Calculated properties

HSE06 hybrid DFT gives HfFeIrGa in F-43m a lattice parameter along the a axis of 6.143 Å, a crystallographic density D_x of 14.22 g/cc, an average nearest-neighbour interatomic distance of 2.660 Å and an average bond length from Ga to its 8 closest atoms of 2.660 Å.

r2SCAN+rVV10 predicts that a 2D sheet of PbSnSe2 has a lattice parameter along the a axis of 3.956 Å, an average nearest-neighbour interatomic distance of 2.755 Å and a thickness t measured between outermost atomic centres of 6.187 Å.

r2SCAN meta-GGA gives Ba2Au3Al4As in No. 115 a lattice parameter along the a axis of 4.651 Å, a length of lattice vector c of 10.51 Å, a crystallographic density D_x of 7.659 g/cc, an average nearest-neighbour interatomic distance of 2.819 Å and an average bond length from Ba to its 18 closest atoms of 3.572 Å.

r2SCAN meta-GGA gives Y2PtAl in Amm2 a lattice parameter along the a axis of 4.329 Å, a unit cell dimension b of 3.962 Å, a length of lattice vector c of 10.94 Å, a crystallographic density D_x of 7.075 g/cc, an average nearest-neighbour interatomic distance of 2.846 Å and an average bond length from Pt to its 2 closest atoms of 2.645 Å.

r2SCAN meta-GGA gives VWC2 in No. 44 a lattice parameter along the a axis of 2.887 Å, a unit cell dimension b of 5.509 Å, a length of lattice vector c of 4.974 Å, a crystallographic density D_x of 10.87 g/cc, an average nearest-neighbour interatomic distance of 2.155 Å and an average bond length from C to its 6 closest atoms of 2.159 Å.

r2SCAN meta-GGA gives MgZr2 in No. 166 a lattice parameter along the a axis of 3.235 Å, a length of lattice vector c of 23.35 Å, a crystallographic density D_x of 4.867 g/cc, an average nearest-neighbour interatomic distance of 3.135 Å and an average bond length from Zr to its 12 closest atoms of 3.202 Å.

r2SCAN meta-GGA predicts that discandium carbide (Sc2C) in No. 164 has a lattice parameter along the a axis of 3.329 Å, a length of lattice vector c of 5.664 Å, a crystallographic density D_x of 3.113 g/cc, an average nearest-neighbour interatomic distance of 2.284 Å and an average bond length from Sc to its 3 closest atoms of 2.284 Å.

DFT (PBEsol) predicts that IrSn4 in Ccce has a lattice parameter along the a axis of 6.326 Å, a unit cell dimension b of 11.48 Å, a length of lattice vector c of 6.267 Å, a crystallographic density D_x of 9.735 g/cc, an average nearest-neighbour interatomic distance of 2.744 Å and an average bond length from Sn to its 9 closest atoms of 3.106 Å.